Computed values

crystal	space group	system	theory	remark	m*_DOS,e (HSE06) [m0]
Pr2TeO6	P212121	-	HSE06 with spin-orbit coupling where it matters, at 300 K	without spin-orbit coupling	0.56
monoclinic Sr2MgTeO6	C2/m	-	HSE06 with spin-orbit coupling where it matters, at 300 K	-	0.42
BiGaO3	Pcca	-	HSE06 with spin-orbit coupling where it matters, at 300 K	-	0.39
InGaO3	R-3	carriers: electrons	HSE06 with spin-orbit coupling where it matters, at 300 K	-	0.23
monazite-type SrCrO4	-	-	HSE06 with spin-orbit coupling where it matters, at 300 K	-	19.47
SrAuO2	C2/m	-	HSE06 with spin-orbit coupling where it matters, at 300 K	-	1.13
monoclinic SrNb2O6	-	-	HSE06 with spin-orbit coupling where it matters, at 300 K	-	2.62
InP3O9	Cc	-	HSE06 with spin-orbit coupling where it matters, at 300 K	-	0.59
TlAsO3	R-3	-	HSE06 with spin-orbit coupling where it matters, at 300 K	-	2.49
tetragonal Ba6Al2O8(O2)	I4/m	-	HSE06 with spin-orbit coupling where it matters, at 300 K	-	2.03
tetragonal Cd4BeSe5	I-4	carriers: electrons	HSE06 with spin-orbit coupling where it matters, at 300 K	-	0.14
rhombohedral BiMgO3	R3	-	HSE06 with spin-orbit coupling where it matters, at 300 K	-	1.08
Ca2GeO4	Pnma	-	HSE06 with spin-orbit coupling where it matters, at 300 K	-	0.46
rhombohedral Y6WO12	R-3	-	HSE06 with spin-orbit coupling where it matters, at 300 K	-	16.79
Ba2ZnWO6	Fm-3m	-	HSE06 with spin-orbit coupling where it matters, at 300 K	-	3.50
NaTa3O8	Ibam	carriers: electrons	HSE06 with spin-orbit coupling where it matters, at 300 K	-	1.43
CuTaO3	R-3c	-	HSE06 with spin-orbit coupling where it matters, at 300 K	-	1.95
PrGaO3	Pnma	-	HSE06 with spin-orbit coupling where it matters, at 300 K	without spin-orbit coupling	0.44
triclinic PtSi3P2	P1	carriers: electrons	HSE06 with spin-orbit coupling where it matters, at 300 K	-	0.37
Ga2GeS	I-42d	carriers: electrons	HSE06 with spin-orbit coupling where it matters, at 300 K	-	0.10